Simulation summary

hexagonal GaO3Y (P63cm, no. 185) / PBEsol / formation enthalpy: -2.85 eV atom⁻¹
Cu4NbRh (F-43m, no. 216), Mo atom occupying a Nb lattice site, site fraction 1/4 / r2SCAN / substitutional energy: 1.49 eV
MgRh2Si (P4/mmm, no. 123), Zn atom occupying a Mg lattice site, site fraction 1/8 / mBEEF / electronic density of states near the Fermi level (within about 0.4 eV): 0.330 states/eV per atom
Al3Co2Cu (P4/mmm, no. 123), (101) face, film thickness 8.1 Å / HSE12s (remark: doubtful: the cells may be in different spin or electronic states, so their differences needn't come from the stated change) / WF: 4.36 eV
KAuCdSe2 (P-1), Ba substituting for K, 1 in 6 / HSE06 / calculated largest energy gap near the Fermi level: 1.978 eV / calculated ε(lowest unoccupied) − ε(highest occupied): 0.000 eV
delafossite YCuO2 (R-3m), Cd substituting for Cu, 1 in 7 / LDA (remark: doubtful: it includes the strain energy of another functional's geometry) / substitutional energy: 1.08 eV
Cd2HgTe3, slab cut parallel to the (010) plane, approximately 14 Å thick, {110} in cubic notation / TASK / CBM depth below vacuum: 3.58 eV
BaO3Zr (I4/mcm, no. 140), H atom occupying an O lattice site (6-fold site), site fraction 1/24 / r2SCAN / substitutional energy: 5.82 eV
H6MnNaRb2 (P-3m1, no. 164) / PBEsol / calculated largest energy gap near the Fermi level: 0.991 eV / calculated ε(lowest unoccupied) − ε(highest occupied): 0.039 eV
Al2Ru3Ti (P4/mmm, no. 123), neutral Ru-site vacancy (next to 8 Al), 24-site supercell / PBEsol (remark: doubtful) / electronic density of states near the Fermi level (within about 0.4 eV): 0.598 states/eV per atom
NbNi2Zn3 (P4/mmm, no. 123) / HSE06 / calculated bandgap: 0.00 eV
Ta3VW4 (P4/mmm, no. 123) / r2SCAN / electronic density of states near the Fermi level (within about 0.2 eV): 0.743 states/eV per atom
Ti5In2Sb (I4/mmm), (100) surface, 6.2 Å film / HSE12s / calculated bandgap: 0.00 eV
Ca3Pt4Si2 (C2/m, no. 12), neutral Pt-site vacancy (9-fold site), relative to the pure elements, supercell of 27 atoms / r2SCAN+SOC (remark: doubtful: it includes the strain energy of another functional's geometry) / E_form: 1.76 eV
Al7IrPd8 (P1, no. 1), middle pair / r2SCAN+SOC (remark: doubtful: it includes the strain energy of another functional's geometry) / E(pair) − E(isolated defects): -0.357 eV
CsO4OsRb2 (I-4m2, no. 119), Ru atom occupying an Os lattice site, site fraction 1/4 / r2SCAN+D3(BJ) (remark: doubtful: the cell's symmetry or starting geometry may have kept it from a lower structure) / electronic density of states near the Fermi level (within about 0.4 eV): 0.363 states/eV per atom / spin polarization near EF: 90.76 %